First-principles data

r2SCAN gives an In atom (with a share of the trapped electrons; neighbours O at 2.07 and 2.19 Å; nearest metal Zn at 2.67 Å; 1.97 Å from the defect) at an O vacancy holding one H (charge -1; as H on metal; the missing O was bonded to 3 In and 1 Zn; nearest metals Zn at 1.6 Å, In at 2.0 Å, In at 2.3 Å, In at 2.5 Å and Ga at 3.6 Å) in amorphous InGaZnO₄ (a-InGaZnO₄) (remark: not checked against measurements; a learned potential made the glass; metals trap two of the electrons, and in HSE06 such forms are almost never as stable as charge +1; without the cell's charged background, about 0.2 eV higher per unit of positive charge; with the core hole its sign may differ) an In 1s BE shift (initial state only) vs. mean In BE of the defect-free film of 0.46 eV and an initial-state ΔBE(In 1s) vs. the same atom without the defect of 0.19 eV.